Computed values

r2SCAN meta-GGA predicts that AlPTa4 in No. 124 has a L* (CIELAB colour) of 79, a colour parameter a* of -1, a yellowness (b*) of 1 and a chroma in the CIE L*a*b* colour space of 1.

r2SCAN meta-GGA predicts that Fe4Ni5 in I4/mmm has a L* (CIELAB colour) of 83, a colour parameter a* of -1, a yellowness (b*) of -2 and a chroma in the CIE L*a*b* colour space of 2.

r2SCAN meta-GGA gives LaIr2Zn9 in I41/amd a L* (CIELAB colour) of 80, a colour parameter a* of 1, a yellowness (b*) of 0.00 and a chroma in the CIE L*a*b* colour space of 1.

r2SCAN meta-GGA predicts that Au9LaSn2 in No. 166 has a L* (CIELAB colour) of 81, a colour parameter a* of 0.00, a yellowness (b*) of 2 and a chroma in the CIE L*a*b* colour space of 2.

r2SCAN meta-GGA predicts that In3Sn4 in No. 139 has a L* (CIELAB colour) of 95, a colour parameter a* of 0.00, a yellowness (b*) of -1 and a chroma in the CIE L*a*b* colour space of 1.

r2SCAN meta-GGA gives Zr2Pd3Cu in P4mm a L* (CIELAB colour) of 71, a colour parameter a* of -4, a yellowness (b*) of -1 and a chroma in the CIE L*a*b* colour space of 4.

r2SCAN meta-GGA gives GaRh5Sc6 in No. 71 a L* (CIELAB colour) of 70, a colour parameter a* of 11, a yellowness (b*) of 13 and a chroma in the CIE L*a*b* colour space of 16.

r2SCAN meta-GGA gives beta-AlB4Lu a L* (CIELAB colour) of 74, a colour parameter a* of 3, a yellowness (b*) of 2 and a chroma in the CIE L*a*b* colour space of 4.

r2SCAN meta-GGA predicts that Co4PdZr in No. 216 has a L* (CIELAB colour) of 80, a colour parameter a* of 3, a yellowness (b*) of 2 and a chroma in the CIE L*a*b* colour space of 3.

r2SCAN meta-GGA gives MnRuSi2 in P4/mmm a L* (CIELAB colour) of 70, a colour parameter a* of -1, a yellowness (b*) of -10 and a chroma in the CIE L*a*b* colour space of 10.

r2SCAN meta-GGA predicts that IrTi6Zn5 in No. 65 has a L* (CIELAB colour) of 79, a colour parameter a* of -1, a yellowness (b*) of 5 and a chroma in the CIE L*a*b* colour space of 5.

r2SCAN meta-GGA predicts that AgAlCu2Y4 in No. 166 has a L* (CIELAB colour) of 73, a colour parameter a* of 0.00, a yellowness (b*) of 5 and a chroma in the CIE L*a*b* colour space of 5.

r2SCAN meta-GGA gives CCrInSc2 in No. 123 a L* (CIELAB colour) of 72, a colour parameter a* of -1, a yellowness (b*) of -2 and a chroma in the CIE L*a*b* colour space of 3.

r2SCAN meta-GGA predicts that NbNi2V in No. 123 has a L* (CIELAB colour) of 80, a colour parameter a* of 1, a yellowness (b*) of 4 and a chroma in the CIE L*a*b* colour space of 4.

r2SCAN meta-GGA gives MoMn4Ga in F-43m a L* (CIELAB colour) of 83, a colour parameter a* of 0.00, a yellowness (b*) of 4 and a chroma in the CIE L*a*b* colour space of 4.

r2SCAN meta-GGA predicts that Zr2AgAl2 in P4/mbm has a L* (CIELAB colour) of 78, a colour parameter a* of -1, a yellowness (b*) of 2 and a chroma in the CIE L*a*b* colour space of 2.

r2SCAN+U predicts that LuNi7O12 in No. 204 has a L* (CIELAB colour) of 59, a colour parameter a* of 5, a yellowness (b*) of -2 and a chroma in the CIE L*a*b* colour space of 6.

r2SCAN meta-GGA gives Al2Ba3Sn4 in No. 12 a L* (CIELAB colour) of 76, a colour parameter a* of 0.00, a yellowness (b*) of -4 and a chroma in the CIE L*a*b* colour space of 4.

r2SCAN meta-GGA predicts that B4LaNi in No. 139 has a L* (CIELAB colour) of 71, a colour parameter a* of 4, a yellowness (b*) of 2 and a chroma in the CIE L*a*b* colour space of 4.

r2SCAN+rVV10 gives Ge2IrSe2Te2 in No. 12 a L* (CIELAB colour) of 71, a colour parameter a* of -5, a yellowness (b*) of 3 and a chroma in the CIE L*a*b* colour space of 6.

r2SCAN meta-GGA predicts that AlLaMg2 in No. 216 has a L* (CIELAB colour) of 84, a colour parameter a* of -2, a yellowness (b*) of -5 and a chroma in the CIE L*a*b* colour space of 6.

r2SCAN meta-GGA gives LaPdRhSn2 in No. 11 a L* (CIELAB colour) of 73, a colour parameter a* of -1, a yellowness (b*) of 8 and a chroma in the CIE L*a*b* colour space of 8.

r2SCAN meta-GGA predicts that As2BaNi2 in No. 15 has a L* (CIELAB colour) of 71, a colour parameter a* of 6, a yellowness (b*) of 12 and a chroma in the CIE L*a*b* colour space of 14.

r2SCAN meta-GGA gives Ca2Ga3Zn5 in No. 72 a L* (CIELAB colour) of 78, a colour parameter a* of -1, a yellowness (b*) of 0.00 and a chroma in the CIE L*a*b* colour space of 1.

r2SCAN meta-GGA predicts that AlCaPd4Sn2 in No. 166 has a L* (CIELAB colour) of 79, a colour parameter a* of 6, a yellowness (b*) of 15 and a chroma in the CIE L*a*b* colour space of 16.

r2SCAN+rVV10 predicts that AgBi2S3Te in No. 166 has a L* (CIELAB colour) of 68, a colour parameter a* of -2, a yellowness (b*) of -4 and a chroma in the CIE L*a*b* colour space of 5.

r2SCAN meta-GGA gives CaAg3Al2 in Cmmm a L* (CIELAB colour) of 79, a colour parameter a* of 2, a yellowness (b*) of 5 and a chroma in the CIE L*a*b* colour space of 6.

r2SCAN meta-GGA predicts that Ag2Sb in No. 12 has a L* (CIELAB colour) of 82, a colour parameter a* of 2, a yellowness (b*) of 0.00 and a chroma in the CIE L*a*b* colour space of 2.

r2SCAN meta-GGA gives BiIn3Pd4Sr2 in No. 115 a L* (CIELAB colour) of 86, a colour parameter a* of -2, a yellowness (b*) of 20 and a chroma in the CIE L*a*b* colour space of 20.

r2SCAN meta-GGA gives Al2La8Pd in No. 12 a L* (CIELAB colour) of 84, a colour parameter a* of 0.00, a yellowness (b*) of 1 and a chroma in the CIE L*a*b* colour space of 1.

r2SCAN meta-GGA predicts that AgAuBaCa in No. 38 has a L* (CIELAB colour) of 75, a colour parameter a* of 5, a yellowness (b*) of -1 and a chroma in the CIE L*a*b* colour space of 5.

r2SCAN meta-GGA predicts that Ga3RuSr in No. 12 has a L* (CIELAB colour) of 75, a colour parameter a* of 0.00, a yellowness (b*) of 0.00 and a chroma in the CIE L*a*b* colour space of 0.00.